Within HSE06-D3//r2SCAN+rVV10, SO2 adsorbed on Si(100)-(2×1), with one OH and one H on each dimer, and every OH on the same side of the row (coverage 0.85 per nm², reacted: 2 of its O on 1 Si, inserted into a surface bond, and in the surface 1 Si-Si bond opened) (remark: not checked against measurements; other products may be lower) is found to have a reactive adsorption energy from the gas (negative if exothermic) of -1.84 eV.

a polar Pca2_1 Hf$_{0.5}$Zr$_{0.5}$O$_{2}$(111) slab between the (0001) faces of two ruthenium electrodes shorted together (6 cation planes thick, ordered alloy, hcp Ru strained to fit the film, abrupt single-domain model, polarization counted from cubic fluorite, with 1/2 O removed and 1/2 F added for each outermost cation at its top interface, polarized away from the top interface, planes counted from the interface that the polarization points away from) was studied in r2SCAN+rVV10 (remark: not checked against measurements), where its out-of-plane polar cation–anion displacement in cation layer 2 equals 0.19 Å, its out-of-plane polar cation–anion displacement in cation layer 3 equals 0.19 Å, its out-of-plane polar cation–anion displacement in cation layer 4 equals 0.19 Å, its out-of-plane polar cation–anion displacement in cation layer 5 equals 0.19 Å and its out-of-plane polar cation–anion displacement in cation layer 6 equals 0.24 Å.

Within harmonic transition-state theory on RPBE//rev-vdW-DF2, breakdown of HCOOH* into HCO* and OH* on an Mo(110) surface carrying a preadsorbed Cl layer of 5.3 atoms per nm² (cell cross-section 1.12 nm^2) (remark: the layer rearranges into a higher form than its reference, and a lower one may exist; any barrier to entering the layer is left out) is found to have a log10(reaction probability per collision from the gas) at 300 °C, site blocking by the layer ignored of -8.1.

a 5-atom Mo cluster on monolayer 1T-HfS2 was studied in r2SCAN+rVV10 (remark: this method missed its lab check; reactions weren't searched for, so a lower one may exist), where its energy difference E(surface bonds broken) − E(lowest intact form) equals -2.14 eV.

Within ωB97M-V//ωB97X-D3(BJ), the gas-phase DEA reaction CuCl(NH$_{3}$) + e⁻ → Cu(NH$_{3}$) + Cl⁻ (remark: not checked against measurements) is found to have a thermochemical onset at 0 K of 1.42 eV.

Within PBE0-D3(BJ)//ωB97X-D3(BJ), the gas-phase ion-pair formation e⁻ + SiMe(NH2)2 → Si(NH2)2⁺ + CH3⁻ + e⁻ (remark: not checked against measurements) is found to have a thermochemical onset at 0 K of 9.92 eV.

The point defect Cu$_\text{Ni}$ in β-AlNi was studied in PBEsol (remark: not checked against measurements), where its relaxation volume ΔV$_{rel}$ equals 2.0 Å3, its formation energy sensitivity to equibiaxial tensile strain in the (001) plane, ∂E$_{form}$/∂ε equals -15 meV/% and its slope of defect formation energy vs. axial tensile strain, uniaxial stress in the [100] direction equals -5 meV/%.

The reaction [C3H8N]* + HfCp(NMe2)3 → NMe2* + [C3H8N]Hf(C5H5)(NMe2)2* (HfCp(NMe2)3 = (cyclopentadienyl)tris(dimethylamido)hafnium) at a full inhibitor layer of trimethylamine (bound by NMe3 → C3H8N* + ½ H2; 3.4 per nm²), less one molecule per cell, on bare tungsten(110) (simulation cell cross-section 1.48 nm²) was studied in optB88-vdW//r2SCAN+rVV10 (remark: not checked against measurements), where its ΔE$_{TS}$ (vs. separated reactants) equals 1.63 eV and its energy barrier with respect to the adsorbed state equals 2.85 eV.

H2 adsorbed on a-SiO$_{2}$ (4.1 OH/nm²) bearing O-MoOF$_{3}$* from O-H* + MoOF$_{4}$ → O-MoOF$_{3}$* + HF (simulation cell cross-section 1.45 nm²) was studied in r2SCAN+rVV10 (remark: one patch of a glass that a learned potential made; the slab has a lower form), where its adsorption-induced change in cell dipole moment, positive with the positive end outward equals 0.00 e Å, its zero-point energy (ZPE) contribution to the adsorption energy equals 0.04 eV and its harmonic adsorption entropy at 250 °C and 1 bar equals -62 J/(mol K).

the gas-phase dissociative ionization e⁻ + SnMe3Et → SnMe2Et + CH3⁺ + 2 e⁻ was studied in PBE0-D3(BJ)//ωB97X-D3(BJ) (remark: not checked against measurements), where its thermochemical onset at 0 K equals 12.87 eV.

F on O's site next to interstitial F in bixbyite In2O3 (space group Ia-3) (charge +1, spin 1/2, about C1 symmetry, nucleus: In with 6 O at 2.11 to 2.21 Å, 4.52 Å from the atom with the most spin) was studied in HSE06 (remark: the isotropic part lacks core polarization), where its ¹¹⁵In isotropic hyperfine constant equals -192 MHz and its axial component of the ¹¹⁵In hyperfine tensor, (A∥ − a$_{iso}$)/2 equals 5.89 MHz.

Within rev-vdW-DF2//r2SCAN+rVV10, ZnMe2 adsorbed on hydroxylated monoclinic ZrO2(-111), with 4.5 bridging OH per nm² (molecular adsorbate, areal density 0.75 nm⁻²) (remark: not checked against measurements; a bond of the surface opens) is found to have an adsorption energy (negative if bound) of -0.89 eV.

Within PBEsol on r2SCAN geometries, aluminum in place of an titanium atom in amorphous TiB$_{2}$ (mean of the per-site values) (remark: not checked against measurements; a learned potential made the glass; sites were chosen for an easy hop of the host's atom) is found to have a defect-pair binding energy with a neighbouring V_Ti (positive: attractive, negative: repulsive) of 0.14 eV.

polar orthorhombic (Pca21) ZrO$_{2}$ with Gd on 6.25% of the cation sites and compensating vacancies on 1.56% of the O sites (relaxed lattice parameters and positions (zero stress), one Zr$_{30}$Gd$_{2}$O$_{63}$ SQS, no configurational averaging) was studied in r2SCAN+rVV10, where its average Bader charge per Gd atom equals 2.21 e, its average Bader charge per Zr atom equals 2.69 e and its average Bader charge per O atom equals -1.35 e.

antimony atom replacing indium in a free-standing InSe monolayer was studied in dielectric-dependent range-separated hybrid r2SCAN, where its most stable charge state for E$_{F}$ at midgap equals 0.00 e, its highest stable charge state equals 2 e and its most negative stable charge state equals -1 e.

Within harmonic transition-state theory on rev-vdW-DF2, the surface reaction CHCHCO(ads) + O(ads) → CCHCO(ads) + OH(ads) on Rh(111) (remark: this method missed its lab check on barriers) is found to have a log10 of the forward rate constant in s⁻¹ at 200 °C, per site at unit coverages of 0.2, a log10 of the forward rate constant in s⁻¹ at 300 °C, per site at unit coverages of 2.5, a log10 of the forward rate constant in s⁻¹ at 400 °C, per site at unit coverages of 4.1 and a log10 of the backward rate constant in site⁻¹ s⁻¹ at 300 °C and unit coverages of 4.3.